First-principles data

Task: estimate the r²SCAN on HSE06 geometries result for a C_Si-Hf_Si pair in beta-silicon nitride (charge +1, spin 1/2, about C1 symmetry, nucleus: N with 3 Si at 1.74 to 1.75 Å, 2.89 Å from the atom with the most spin).
Answer: ¹⁴N NQCC -1.87 MHz and spin density integrated over the atom's Voronoi cell 0.053 electrons

Task: estimate the rev-vdW-DF2 result for the CH3/CoAl(110) adsorption system (Al/Co-terminated, 4.4 AlCl/nm² preadsorbed) (0.91 nm² cell) (remark: this method missed its lab check on clean surfaces).
Answer: adsorption energy, with more negative values meaning stronger binding -2.31 eV and shift in adsorption energy vs. the clean surface (positive if weaker) -0.01 eV

Task: estimate the RPBE//rev-vdW-DF2 result for CH3OH(ad) → CH3O(ad) + H(ad) on Cp/Ir(211) (Cp precoverage 1.6 × 10¹⁴ cm⁻²) (1.82 nm² cell) (remark: not checked against measurements).
Answer: energy change of the surface reaction, each species adsorbed on its own -0.71 eV

Task: estimate the DFT (r2SCAN) result for a C vacancy near the interface of Al2O3 on 4H-SiC(0001) (1.4 Å into the 4H-SiC from interface 1, the Si face, (0001), of 4H-SiC against Al2O3, at a site bonded to 4 Si) (remark: one site in one model; the defect moves or rebonds away from this site; the same calculation in HSE06 missed its lab check).
Answer: thermodynamic transition level ε(+2/0) relative to the 4H-SiC valence band maximum 1.50 eV

Q: What does DFT (r2SCAN) give for a Si dangling bond (backed by three O) with P in place of the Si near the interface of SiO2 on Si0.5Ge0.5(001) strained to Si (3.2 Å into the amorphous SiO2 from interface 2) (remark: one site in one model; not checked against measurements)?
A: The passivation reaction energy (negative if exothermic) exchanging atoms with black P and Si (Fermi level at mid-gap of Si0.5Ge0.5) is 1.07 eV.

Q: What does LAK on r²SCAN geometries give for an O atom (bonded to 4 In; 1.64 Å from the defect) at an O vacancy (charge +2; the missing O was bonded to 4 In; nearest metals In at 2.1 Å, In at 2.2 Å, In at 2.5 Å, In at 2.7 Å and In at 3.0 Å) in amorphous In-Ga-Zn-O (In:Ga:Zn = 10:1:1) (remark: such values missed their lab check; a learned potential made the glass; includes a lasting rearrangement of the glass)?
A: The ¹⁷O quadrupolar coupling constant C_Q is 3.50 MHz.

Task: estimate the DFT (r2SCAN) result for Ca/Zr co-doped zinc-blende Al0.75Sc0.25N (8.33% Ca and 8.33% Zr, as fractions of cation sites) (stress-free, one quasi-random Al28Sc12Zr4Ca4N48 cell) (remark: not checked against measurements).
Answer: relative energy with respect to the wurtzite phase 125.1 meV per formula unit

Task: estimate the r²SCAN+rVV10 result for the reaction Ge-Se + H2 → Ge-H + H-Se of one molecule with one Ge-Se bond in a-GeSe2 (at one 2.56 Å bond picked for a low transition state, with the attacked Ge bonded to 2 Se, and the leaving Se to 2 Ge at an angle of 111° to the bond, at the transition state) (remark: a learned potential made the glass; other bonds change too; the highest of 2 saddles; a higher saddle may lie on the way).
Answer: d(Ge–Se) between the attacked and leaving atoms 4.60 Å, Ge–H distance (attacked atom to the molecule's attacking atom) 2.62 Å, r(attacking H···transferred H) 0.76 Å and distance d(Se–H) between the leaving and transferred atoms 2.66 Å

Q: What does LAK on r²SCAN geometries give for an In atom (bonded to 6 O; 2.66 Å from the defect) at interstitial H (charge -1; as H on metal; nearest metals In at 1.8 Å, In at 1.9 Å, In at 2.7 Å, In at 3.0 Å and Zn at 3.2 Å) in amorphous In-Ga-Zn-O (In:Ga:Zn = 3:2:1) (remark: such values missed their lab check, which had only other elements; a learned potential made the glass; usually not the lowest form at this charge)?
A: The ¹¹⁵In quadrupolar coupling constant C_Q is 355 MHz.

Q: What does BEEF-vdW on rev-vdW-DF2 geometries give for an ordered monolayer of the phosphonic acid C10H6F17O3P (R-PO(OH)2 → RPO3H* + H*, R = 1H,1H,2H,2H-perfluorodecyl, H* on a surface anion) on bare tetragonal SrTiO3(001), SrO-ended (1.65 molecules per nm², 1 per cell) (remark: not checked against measurements; protons moved, so the layer isn't quite the equation's product)?
A: The per-molecule reaction energy ΔEr (from the uncoated surface and gaseous reactant, ΔEr < 0 favorable) is -3.85 eV.

Task: estimate the r²SCAN ΔSCF on r²SCAN+rVV10 geometries result for a C atom (in C4H13N2Si; bonded to 3 H and N; one of 4 alike) of the adsorbed product of the step N-H* + SiH(NMe2)3 → N-SiH(NMe2)2* + HNMe2 on TiN(111), with a full layer of NH in the places of the next N (coverage 1.08 per nm²) (remark: not checked against measurements; an idealized termination; the product may have lower forms; the hole is probably overscreened in this small cell).
Answer: EB(C 1s) + Φ(adsorbate-free surface) − EB(C 1s, C bonded to 3 H and N in gas-phase SiH(NMe2)3) -1.69 eV and final-state (screening) part of the C 1s shift (relative to C bonded to 3 H and N in gaseous SiH(NMe2)3, after adding the adsorbate-free surface's work function) -1.46 eV

Task: estimate the HSE06 on r²SCAN geometries result for the O atom (of those within 4 Å) whose 1s level changes most at an O vacancy holding two H (charge 0) in amorphous In-Ga-Zn-O (In:Ga:Zn = 2:1:3) (remark: such values missed their lab check; a learned potential made the glass).
Answer: ¹⁷O NMR quadrupolar coupling magnitude abs(C_Q), averaged over 7 sites 3.18 MHz, ¹⁷O NMR quadrupolar coupling magnitude abs(C_Q), lowest of 7 sites 1.31 MHz, largest absolute ¹⁷O NQCC (C_Q) of 7 oxygen sites 4.49 MHz and site-to-site variation in the absolute ¹⁷O quadrupole coupling constant C_Q (1σ, 7 sites) 1.05 MHz